Simulation summary

At the DFT-PBEsol level, the (11-20) rhombohedral Co1 Pd1 surface [R-3m, #166] (thickness t = 6.6 Å) shows a net spin moment of 1.11 μB per atom.

According to DFT-PBE, the (0001) hexagonal Mn1 Zn3 surface [P63/mmc, #194] (thickness t = 4.3 Å) has a net spin moment of 0.80 μB per atom.

According to r²SCAN+D3(BJ)-ATM, the (001) surface plane of vanadium dioxide(B) [C2/m, #12] (thickness t = 18.5 Å) has a net spin moment of 0.33 μB per atom.

At the DFT-PBE level, a (0001) thin film of Co2 Fe3 (approximately 8 Å thick, {111} in cubic notation) shows a net spin moment of 2.31 μB per atom.

At the DFT-r2SCAN level, hexagonal Fe1 Pb1 Th1 [P-62m, #189] shows a net spin moment of 0.46 μB per atom.

At the DFT-PBE level, a (001) film of HfO2 (about 8 Å thick, with V for the outermost Hf) shows a net spin moment of 0.13 μB per atom.

According to PW91, tetragonal C1 Co2 Ir2 [P4/mmm, #123] has a net spin moment of 0.81 μB per atom.

At the DFT-r2SCAN level, the (10-10) trigonal Ni2 Pd1 surface [P-3m1, #164] (thickness t = 4.6 Å) shows a net spin moment of 0.69 μB per atom.